Computed values

crystal	system	theory	remark	result
orthorhombic palladium monosilicide	r2SCAN structure, axes b < a < c	r2SCAN + spin-orbit coupling	-	ballistic conductance per area (across the (111) plane) 0.546 ×10¹⁵ S/m²
gaseous In(NMe2)3	-	rev-vdW-DF2//r2SCAN+rVV10	only r2SCAN+rVV10 has a lab check's verdict	dimerisation energy (per dimer, negative if bound) -1.82 eV